First-principles data

| crystal | system | method | remark | base-10 logarithm of the equilibrium fractional coverage of the intact adsorbate at 400 °C, without reactions |
|---|---|---|---|---|
| a-SiO2 with a surface OH coverage of 4.1 per nm² | MoO2Cl2 adsorbed on a full inhibitor layer of hexamethyldisilazane (bound by SiMe3(NHSiMe3) + H* → SiC3H9* + SiC3H11N; 2.8 per nm²), less one molecule per cell,, 1.45 nm² surface unit cell, gas-phase pressure of 10 Pa | transition-state theory on optB88-vdW//r2SCAN+rVV10 | not checked against measurements; one patch of a glass that a learned potential made; the slab has a lower form; with estimated vibrations | -8.3 |